Simulation summary

Q: What does PET-OMAD-S (machine-learned potential) give for C₅Si₃ (Amm2, orthorhombic)?
A: The wavenumber of the lowest-lying optical phonon at the Brillouin zone centre (negative if imaginary) is 154.0 cm-1.

Task: estimate the r²SCAN+D3(BJ) result for Ag₃Ga₃S₃Te₂Se (P31m, trigonal).
Answer: N(E) within ~0.4 eV of E_F 0.460 states/eV per atom